Calculated properties

the reaction Al(hfac)Cl2* → Al(hfac)Cl* + Cl* on Al/Cu-terminated η2-CuAl(001) (axes b < c < a) (hfac: hexafluoroacetylacetonate) was studied in rev-vdW-DF2, where its aluminum-chlorine distance in the activated complex (bond being broken) equals 3.27 angstrom, its magnitude of the imaginary frequency at the transition state in the rigid-slab approximation equals 11 cm-1, its net atomic Bader charges summed over the adsorbate in the transition state equals -2.17 e and its zero-point energy contribution to the forward activation barrier equals 0.00 eV.